DFT results

We ran HSE06 ΔSCF on r²SCAN geometries on a nearest-neighbor H_i–C_O pair in baddeleyite-type HfO2 (charge -1, on the O site with 4 Hf at 2.14 to 2.25 Å, atom: C with 1 H at 1.11 Å, 4 Hf at 2.16 to 2.25 Å and 4 O at 2.65 to 2.77 Å, part of the defect) (remark: such values missed their lab check) and found that its C 1s core-level shift with respect to the carbon interstitial in the +4 charge state is -11.17 eV.
We ran PBEsol ΔSCF on r²SCAN geometries on C on Si's site next to S on O's site in alpha-quartz SiO2 (P3221) (charge 0, atom: C with 3 O at 1.38 to 1.40 Å and 1 S at 1.86 Å, part of the defect) (remark: such values missed their lab check) and found that its C 1s binding energy minus that of carbon substituting for silicon in charge state 0 is -1.38 eV.
We ran PBEsol ΔSCF on r²SCAN+rVV10 geometries on a C atom (in C5H4; bonded to H and 2 C, and to Ru of the surface; C-C 1.41 to 1.47 Å, C-surface Ru 2.46 Å; one of 2 alike) of the adsorbed product of the step C5H5* → C5H4* + H* (earlier: Cp is adsorbed alone) on bare Ru(0001) slab (surface coverage 0.99 nm⁻²) (remark: not checked against measurements; the product may have lower forms) and found that its core-level C 1s binding-energy shift (relative to C bonded to H and 2 C in gaseous CpH, 1.35 and 1.46 Å from its heavy neighbours, after adding the adsorbate-free surface's work function) is -1.06 eV.
When a C atom (in C12H33HfN4; bonded to 3 H and N; one of 4 alike) of reacted Hf(NEtMe)4 (turned into C12H33HfN4 (with H from the slab, on O)) on non-crystalline Al2O3 carrying 7.2 OH per nm² of surface (surface coverage 0.45 nm⁻²) is calculated with r²SCAN ΔSCF on r²SCAN+rVV10 geometries (remark: not checked against measurements; one small patch, and a learned potential made the glass; the surface is metastable, as it has a lower form; other products may be lower), the carbon 1s core-level shift (CLS) from the C site with 3 H and one N as nearest neighbours in an isolated Hf(NEtMe)4 molecule is -0.13 eV, the initial-state contribution to the C 1s core-level shift relative to C bonded to 3 H and N in gas-phase Hf(NEtMe)4 is 0.54 eV and the screening part of the C 1s CLS (ref. C bonded to 3 H and N in TEMAH gas) is -0.67 eV.